DFT results

DFT (PBEsol) predicts that wurtzite GaN with Zn on 16.7% of the cation sites and Ti on 16.7% of the cation sites (stress-free, one quasi-random Ga32Zn8Ti8N48 cell, uniform polarization reversal through the layered hexagonal structure) (remark: the same calculation in r2SCAN+rVV10 missed its lab check; real films switch at far lower fields) has a homogeneous-switching coercive field from the path's steepest slope, forward of 26.3 MV/cm and a homogeneous-switching coercive field from the path's steepest slope, backward of 27.1 MV/cm.
HSE06-D3(BJ)//r2SCAN+rVV10 gives the reaction Al(NMe2)3* → Al vacancy + Al(NMe2)3(g) at a top Al atom (originally bonded to 4 F and 2 O) on non-crystalline AlOF (on a reconstructed surface, cell area 1.39 nm²) (remark: not checked against measurements; a state may be metastable; one site of one small amorphous model) an E_des of the etch product of 3.79 eV.
a collision-limit estimate on CCSD(T)//PBE0-D3(BJ) predicts that the gas-phase reaction GaH2(NMe2) → GaH2 + NMe2 (remark: not checked against measurements) has an upper bound on log10(k∞/s⁻¹) at 200 °C of -19.5, an upper bound on log10(k∞/s⁻¹) at 300 °C of -12.8 and an upper bound on log10(k∞/s⁻¹) at 400 °C of -8.1.
hybrid DFT (HSE06) predicts that a Si dangling bond (backed by two Si and one O) near the interface of HfO2/SiO2 on Si(001) (0.5 Å into the Si from interface 4, the lower (001) face of Si against SiO2, total charge 0, reaction: Si-H + NH3 → Si-NH2 + H2) (remark: one path at one site in one model; the molecule starts bonded to another atom; the products have a lower arrangement; not checked against measurements) has an energy of the final state relative to the initial state of 1.65 eV.
transition-state theory on optB88-vdW//r2SCAN+rVV10 predicts that the reaction GaCl3 → GaCl2* + Cl* at a full inhibitor layer of butanethiol (bound by BuSH → C4H9S* + ½ H2; 5.9 per nm²) on bare Mo(110) slab (1.54 nm² slab cell, gas phase at 10 Pa) (remark: not checked against measurements; from a constrained structure, not a true saddle; other bonds change too; the inhibitors move aside, over an unknown barrier; the top may be a constrained point on the way into the layer; with estimated vibrations) has a log10(k/s⁻¹) from the adsorbed state at 250 °C of -4.3.
DFT (PBEsol) predicts that the point defect Inᵢ in α-aluminum(III) oxide (R-3c, #167) (minimum-energy geometry along the jump path) (remark: not checked against measurements) has an Ω_rel for q = +3 with EF at the valence-band maximum of 23.0 Å3 and a ΔV_rel (q = +3, EF = EC) of 47.6 Å3.
DFT (r2SCAN) gives Zr_Ti at the (001) stacking fault in titanium disilicide (Fddd, #70) (displacement vector 1/4[110], lattice parameters b < a < c) a Q_Bader(Zr), site nearest the fault plane of 1.30 e, a nearest-neighbor distance of Zr on the site nearest the fault plane of 2.631 Å, a Bader charge of Zr far from the fault of 1.29 e, a nearest-neighbor distance of Zr far from the fault of 2.623 Å and a V_rel (far from the fault) of 8.1 Å3.
DFT (LDA) predicts that wurtzite GaN with Zn on 16.7% of the cation sites and Si on 16.7% of the cation sites ((0001) film at -2% biaxial strain, one quasi-random Ga32Zn8Si8N48 cell, single domain) (remark: not checked against measurements) has an elastic constant C11 of 393 GPa, an elastic constant C12 of 169 GPa, an elastic constant C13 of 115 GPa, an elastic constant C33 of 446 GPa and an elastic constant C44 of 90 GPa.
ωB97M-V/SMD//B3LYP-D4 with no outer waters gives the aqueous equilibrium [WO3(OH)]⁻ + C2H5NO2 ⇌ [WO2(C2H4NO2)(OH)2]⁻ (ligand, in any protonation state: glycinate) (remark: not checked against measurements, and ωB97M-V/SMD's mean absolute error on binding constants is 8.1 log units) a base-10 logarithm of the equilibrium constant at 25 °C of 3.3 and a standard Gibbs free energy change for the reaction at 25 °C of -18.9 kJ/mol.
transition-state theory on r2SCAN+rVV10 gives a single Pt adatom at a B step (with a triangular microfacet) of Cu(111) (remark: this method missed its lab check on barriers; the adatom is metastable, as it's lower once it enters or rearranges the surface; the prefactor is assumed, and may be tenfold off; only a scale, as the barrier is under 3 kT) a per-path rate constant for interlayer exchange down the step at 25 °C of 6e+11 s⁻¹, a per-path rate constant for interlayer exchange down the step at 100 °C of 7e+11 s⁻¹, a per-path rate constant for interlayer exchange down the step at 250 °C of 8.3e+11 s⁻¹ and a per-path rate constant for interlayer exchange down the step at 400 °C of 9.1e+11 s⁻¹.
BEEF-vdW on rescaled rev-vdW-DF2 geometries predicts that Ru in place of one N atom 2.1 Å below the TiN(100) surface (Ru relaxes off the site) (remark: the same calculation in rev-vdW-DF2 missed its lab check on pure metals) has a substitution energy (Ru taken from solid Ru, N returned to gaseous NH3 minus 3/2 H2) of 6.41 eV and a segregation energy ΔE_seg referenced to a like site 4.3 Å beneath the surface (negative values favour this site) of -0.74 eV.
ωB97M-V//ωB97X-D3(BJ) gives gaseous GaCl(NMe3) (name: chloro(trimethylamine)gallium) (remark: not checked against measurements) an IP_vert of 8.35 eV and an AIE of 7.72 eV.
a collision-limit estimate on r2SCAN-D4//PBE0-D3(BJ) with Lindemann falloff predicts that the gas-phase reaction Ni(tmeda)Cl2 → NiCl2 + tmeda (tmeda: tetramethylethylenediamine) (remark: not checked against measurements) has a log₁₀ kub (s⁻¹), upper bound at T = 300 °C and p(N₂) = 100 Pa of -1.4.
DD-r2SCAN predicts that the (Oᵢ + Oᵢ) complex in indium gallium zinc oxide (P2/m, #10) (ordered-cation model, ground-state structure for each q) (remark: the pair may not be bound; not checked against measurements) has a relaxation volume of the defect with charge 0 of 18.2 Å3, a formation energy sensitivity to equibiaxial tensile strain in the (001) plane for the defect with charge 0, ∂E_form/∂ε of -310 meV/% and a dE_f/dε (uniaxial stress ∥ [100], tensile ε > 0, q = 0) of -61 meV/%.
harmonic transition-state theory on RPBE//rev-vdW-DF2 gives the reaction RhF6* + Al* → RhF5* + AlF* on Rh(111) (remark: the barrier may be too low, as DFT didn't follow the whole path; a lower minimum lies just before the saddle) a log₁₀(k1/s⁻¹), forward step, per site with θ = 1 for each adsorbed reactant, T = 200 °C of 8.5, a log₁₀(k1/s⁻¹), forward step, per site with θ = 1 for each adsorbed reactant, T = 300 °C of 9.3 and a log₁₀(k1/s⁻¹), forward step, per site with θ = 1 for each adsorbed reactant, T = 400 °C of 9.8.
rev-vdW-DF2 gives single Nb atom on freestanding 1H-TaS₂ monolayer with an S divacancy formed by removing the top and bottom S atoms of one column (remark: the same calculation in r2SCAN+rVV10 missed its lab check) an energy at the penetration transition state, referenced to the free atom of -4.29 eV, a saddle-point energy for Nb permeation through the sheet, relative to bulk Nb of 3.06 eV and an energy at the top of the pass-through path measured from the adatom state on the pristine monolayer of 2.59 eV.